Simulation summary

| formula | space group | case | measured | functional | remark | result |
|---|---|---|---|---|---|---|
| Ti₂Rh₉Zn | P4/mmm | neutral Rh vacancy (V_Rh) (site 3 of 4), supercell size: 48 atoms | - | HISS | - | average DOS within approximately ±0.4 eV of the Fermi level 0.551 states/eV per atom |
| Ni8Ge | I4/mmm | Cu substituting for Ni (next to 1 Ge and 11 Ni), 1 in 24 | - | r2SCAN | - | cell parameter a 7.416 Å; length of lattice vector c 3.526 Å; mean distance between the dopant and its 12 nearest neighbours 2.486 Å; relative change in mean atomic volume 0.318 % |
| Ti₆AuAs₂(101̄0) slab | P6̄2m | d_slab = 12.1 Å | - | HSE06 | - | theoretical VBM–CBM gap 0.0 eV |
| Ti2WCu4Al | P21/m | (100) surface, 11.6 Å film | - | HSE06 | - | theoretical VBM–CBM gap 0.0 eV |
| ordered Sc₃In₀.₅Ga₀.₅ | P4/mmm | - | - | r2SCAN+SOC | doubtful: the average over energy may be far from the value at the Fermi level itself, and can even change the other way | average DOS within approximately ±0.4 eV of the Fermi level 1.361 states/eV per atom |
| LaLuO₃(112̄0) slab | P3m1 | d_slab = 7.5 Å | - | HSE06@PBE | - | ionisation energy 5.5 eV |
| NbWCo₄ | F4̄3m | - | - | HISS | doubtful: it includes the strain energy of another functional's geometry | energy relative to the composition-weighted average of NbCo₂ and WCo₂ in their Fd3̄m forms -293.2 meV/atom |
| Zr₂PdS₄ | I4₁/amd | Se at the S position (Se_S), 1 in every 16 substituted | - | PBEsol | - | cell parameter a 7.413 Å; length of lattice vector c 10.38 Å; mean distance between the dopant and its 4 nearest neighbours 2.620 Å; relative change in mean atomic volume 0.855 % |
| AgAl3As2Se2 | P-4m2 | Sn substituting for As, 1 in 8 | - | r2SCAN | doubtful | total spin moment per cell 0.333 μ_B; largest local spin magnetic moment μ_spin 0.070 μ_B |
| BeZnTe₂(010) slab | Pna2₁ | d_slab = 4.1 Å | - | PBEsol | - | E_surf 0.3 J/m² |
| RbYIn2I6 | R3 | - | - | PBEsol | - | bulk modulus B_0 12 GPa |
| Ti₃AsN | Cmcm | - | - | OFR2 | - | average DOS within approximately ±0.4 eV of the Fermi level 0.535 states/eV per atom |
| Nb₆Mo₅Co(001) slab | Immm | d_slab = 13.5 Å | - | PBEsol | - | theoretical VBM–CBM gap 0.0 eV |
| In₃GaAl₂Sb₆ | P2 | neutral In vacancy (V_In) (site 2 of 2), supercell size: 24 atoms | - | r2SCAN+D4 | - | theoretical maximum gap around the Fermi energy 0.578 eV; theoretical energy separation between the highest filled and lowest empty states 0.000 eV |
| Pd₁₂GaSb₃ | P4/mmm | neutral Ga antisite on the Pd site (Ga_Pd) (site 1 of 5), supercell size: 32 atoms | - | r2SCAN | - | average DOS within approximately ±0.4 eV of the Fermi level 0.533 states/eV per atom |
| Ta₄AuC₂As | P6̄m2 | - | - | HSE06 | doubtful: it includes the strain energy of another functional's geometry | formation energy from the elements -0.6 eV per atom |
| Ti₃Ru(100) slab | Immm | d_slab = 9.2 Å | - | PET-OMAD-S (machine-learned potential) | - | E_surf 2.4 J/m² |
| IrAsTe(001) slab | P2₁/c | d_slab = 15.5 Å | - | TM | - | ionisation energy 4.9 eV |
| Cr₂AlC(112̄0) slab | R3m | d_slab = 4.2 Å | - | r2SCAN | doubtful | E_surf 2.4 J/m² |
| Zr₃VN₄ | R3̄m | Bi at the vanadium position (Bi_V), 1 in every 4 substituted | - | r2SCAN | - | average DOS within approximately ±0.4 eV of the Fermi level 0.357 states/eV per atom; degree of spin polarisation around E_F 18.99 %; total spin moment per cell 6.769 μ_B; largest local spin magnetic moment μ_spin 2.086 μ_B |
| PdTl₂(101) slab | I4/mcm | d_slab = 10.9 Å | - | HSEsol+SOC | doubtful: it includes the strain energy of another functional's geometry | E_surf 0.7 J/m² |
| LiTbSe₂ | R3̄m | - | - | SevenNet-0 (machine-learned potential) | - | atomic volume 24 Å^3/atom |
| rutile SnO₂ | - | - | band gap = 3.5 eV (approximate) | WC | - | theoretical maximum gap around the Fermi energy 0.992 eV; theoretical energy separation between the highest filled and lowest empty states 0.992 eV |
| LuTaO4 | C2/m | (110) surface, 11.3 Å film | - | HSE06 | - | CBM depth below vacuum 1.8 eV |
| BeCd₃Se₄ | P4̄3m | - | - | PET-MAD-S 1.6 (machine-learned potential) | - | atomic volume 25 Å^3/atom |
| NiBi₄(100) slab | P4/nbm | d_slab = 9.7 Å | - | HISS+SOC | doubtful: it includes the strain energy of another functional's geometry | E_surf 0.3 J/m² |
| Si₂CSn(100) slab | Fmm2 | d_slab = 9.2 Å | - | LDA | - | CBM depth below vacuum 4.4 eV |
| Ba₂V₃O₉ | P2₁ | - | - | r2SCAN+rVV10 | doubtful: differences from other cells or methods may come from unequal k-meshes, smearings or other settings | largest local spin magnetic moment μ_spin 0.768 μ_B |
| antifluorite Mg₂C(110) slab | - | d_slab = 15.3 Å | - | r2SCAN | - | theoretical VBM–CBM gap 0.9 eV |
| Cr₄SnSe₈ | R3̄m | neutral Se vacancy (V_Se) (site 1 of 2), supercell size: 26 atoms | - | PBEsol | - | average outward displacement of the defect's nearest neighbors 0.242 Å; largest atomic shift in the host crystal 0.243 Å |
| MgMo4Ir5 | P4/mmm | neutral Ir vacancy (site 3 of 3), 40-atom cell, from the pure elements | - | PET-OMat-S (machine-learned potential) | - | E_form 3.4 eV |
| Hf₂FeIn(110) slab | P4/mmm | d_slab = 4.3 Å | - | HISS | - | vacuum work function 4.2 eV |